* pair of neutral Xe and Cs atoms in vacuum, lowest electronic state found, relative to the separated-atom limit: scalar-relativistic MP2 (remark: not checked against measurements) interaction energy (1.5 Å apart) 72.92 eV, interaction energy (1.6 Å apart) 55.21 eV, interaction energy (1.8 Å apart) 31.14 eV, interaction energy (2 Å apart) 17.55 eV, interaction energy (2.2 Å apart) 9.937 eV, interaction energy (2.4 Å apart) 5.596 eV
* Si(nPr)(OMe)3 adsorbed on bare Cu2O(111), adsorbed without dissociation, 0.81/nm²: r2SCAN+rVV10 deformation energy of the surface 1.20 eV, deformation energy of the adsorbate 3.82 eV, interaction energy of the deformed adsorbate and surface -7.00 eV, nonlocal dispersion term of the adsorption energy -0.80 eV